DFT results

trigonal TiNb3C2Ge2 (space group P3m1, No. 156)
functional: r2SCAN meta-GGA
cell parameter a: 3.200 Å
lattice parameter c: 12.71 Å
density: 7.303 g/cm³
mean NN distance: 2.316 Å

monoclinic PbSnCa4Te6 (space group C2/m, No. 12)
functional: r²SCAN+rVV10
remark: doubtful
CBM effective mass: 0.15 m_0